With rev-vdW-DF2 on r2SCAN+rVV10 geometries, we obtain for the reaction Si-O + H2O → Si-OH + H-O of one molecule with one Si-O bond in amorphous-phase Hf₂Si₂O₅N₂ (at a 1.7 Å bond chosen as representative, where the Si under attack is bound to 3 O and 1 N and the departing O to 2 Si and 1 Hf, that O having back bonds at 121° and 127° to the bond) (remark: the same calculation in r2SCAN+rVV10 missed its lab check on reaction energies; a learned potential made the glass; other bonds change too; the search is unsure in glasses with a metal) a reaction energy ΔE referenced to the isolated molecule and the bare glass, negative if favorable of 0.60 eV. With LAK on r2SCAN geometries, we obtain for an O atom (bonded to 3 In and 1 Ga; 3.47 Å from the defect) at interstitial H (charge +1; as a hydroxyl; nearest metals In at 2.5 Å, In at 2.7 Å, Ga at 2.7 Å, Ga at 2.9 Å and In at 3.1 Å) in InGaZnO₄ with an amorphous structure (remark: such values missed their lab check; a learned potential made the glass) a ¹⁷O NMR quadrupolar coupling parameter C_Q of -2.39 MHz. Calculations on antisite disorder in TiSi2 in Fddd (long-range order parameter 0.89, where 1 is ordered and 0 random, atoms at rest, averaged over directions) with r2SCAN + Kubo-Greenwood on PBEsol geometries (remark: not checked against measurements) yield a ρ_res of 97.7 micro-ohm cm. Calculations on the point defect W(Co) in CoSi in P2₁3 with RPBE + defect scattering theory (remark: not checked against measurements; only the initial slope, as a whole at.% may add far less) yield a dρ_0/dc (c → 0) of 691 μΩ cm per at.%. With r2SCAN on r2SCAN+rVV10 geometries, we obtain for reacted Br2 (split into 2 × Br (on Si)) on pristine (010) facet of Pnma NiSi (smallest lattice constant b) (at a coverage of 0.89/nm²) (remark: the thin slab distorts; the surface is metastable, as it has a lower form; other products may be lower) a WF after adsorption of 5.05 eV. With r²SCAN, we obtain for an O atom (bonded to 4 In; 3.05 Å from the defect) (the lower in shift of 2 such) at an O vacancy holding two H (charge +2; as one H on metal and a hydroxyl; the missing O was bonded to 3 In; nearest metals In at 1.8 Å, In at 2.2 Å, In at 2.3 Å, In at 3.7 Å and In at 3.7 Å) in amorphous In-Ga-O with In:Ga = 3:1 (remark: not checked against measurements; a learned potential made the glass; without the cell's charged background, about 0.2 eV higher per unit of positive charge; with the core hole its sign may differ) an O 1s BE shift (initial state only) vs. mean O BE of the defect-free film of 0.13 eV and an initial-state O 1s core-level shift (CLS) from the same atom's binding energy in the pristine structure of 0.03 eV. Calculations on zinc blende Ga0.75Sc0.25N with In on 8.33% of the cation sites (stress-free, one quasi-random Ga32Sc12In4N48 cell) with r²SCAN (remark: not checked against measurements) yield a ΔE relative to wurtzite of 52.9 meV per formula unit. Calculations on an F atom (bonded to Si of the surface) of reacted BF3 (split into BF2 (on O) and F (on Si)) on amorphous SiO₂ after drying, with 1.4 free OH/nm² and exposed, strained Si centers (at a coverage of 0.69/nm²) with r2SCAN on r2SCAN+rVV10 geometries (remark: one small patch, and a learned potential made the glass; the surface is metastable, as it has a lower form; other products may be lower) yield a ground-state q_Bader(F) of -0.84 e, a final-state Bader charge of F, including the core-hole charge of 0.01 e and a Bader electrons gained by the adsorbate upon core-hole creation (overestimates the charge transfer) of 0.15. With r2SCAN + Boltzmann transport with a constant mean free path, we obtain for D024 ZrPt₃ (DFT-r2SCAN optimised crystal structure) (remark: this method missed its lab check; a component's sign depends on the scattering that is assumed; the bands' parts of the mean Hall coefficient nearly cancel, so unequal scattering could change even its sign; so anisotropic that a polycrystal's value can lie far from the mean) an ordinary Hall coefficient for B ∥ a and ωcτ ≪ 1 at 295 K (RH < 0 for electrons) of -9.97 ×10⁻¹⁰ m³/C, an ordinary weak-field Hall coefficient at 295 K with the field along the c axis (negative for electron-like carriers) of 33.5 ×10⁻¹⁰ m³/C and an orientationally averaged weak-field ordinary Hall coefficient at 295 K of 4.52 ×10⁻¹⁰ m³/C. With RPBE//rev-vdW-DF2, we obtain for CCHCHCHCHCO adsorbed on Rh(111) (remark: the same calculation in rev-vdW-DF2 missed its lab check) a ΔE_form with CH₄, H₂O and H₂ gases as the energy reference of 8.14 eV. Calculations on the process RuO₂Br(g) + e⁻ → RuOBr(g) + O⁺(g) + 2e⁻ with CCSD(T)//ωB97X-D3(BJ) (remark: not checked against measurements; some of this molecule's thresholds have a large triples correction; a ground state's spin is unsure) yield a thermodynamic threshold energy at 0 K of 18.76 eV. Calculations on Ru(EtCp)2 adsorbed on bare θ-TaN(0001), ending in Ta (coverage 1.12 per nm², reacted: split into RuC14H17 (on Ta) and H (on Ta), 1 Ru-C, 1 C-C and 1 C-H bonds opened and 1 Ru-C bond formed) with rev-vdW-DF2 (remark: the same calculation in r2SCAN+rVV10 missed its lab check; the surface is metastable, as it has a lower form; other products may be lower) yield a reaction energy for chemisorption from the gas, with reaction at the surface (negative = exothermic) of -4.61 eV.